We ran BEEF-vdW on tetragonal ZnCu2Ti in P4/mmm, no. 123 (remark: doubtful: it relaxed to a cell whose proportions differ from the given one's by over 8%) and found that its density of electronic states g(E) within roughly 0.2 eV on either side of the Fermi level is 0.861 states/eV per atom and its Fermi velocity averaged over the Fermi surface is 4.034 10⁵ m/s.
When tetragonal Ba2SeH2 in I4/mmm, no. 139 (-0.8% [100] uniaxial strain) is calculated with DFT-HSE06 (remark: doubtful: two programs disagree under PBEsol), the hole effective mass m_h* harmonically averaged over directions is 2.062 m_e.
When CoPd2Ni6 in C2/m is calculated with EAM (force field), the mean atomic volume is 12 Å³ per atom.
When LiLa2TaO6 in P21/c (+2.4% shear strain between [100] and [010]) is calculated with DFT-HSE06, the calculated E_g (direct) is 5.666 eV, the E_strain is 1.070 meV atom⁻¹ and the shear stress τ is 1.104 GPa.